First-principles data

WSnO4 (P4/mmm), +1.2% biaxial strain in the (110) plane by PET-OMAD-S (machine-learned potential) -> strain energy Es 4.784 meV/atom, avg. in-plane stress (+ = tension) 5.834 GPa
Ca2BiTaO6 (calcium bismuth tantalum oxide) (P21/c), under an applied pressure of 8 GPa by PBEsol -> volume per atom 12.9 Å^3/atom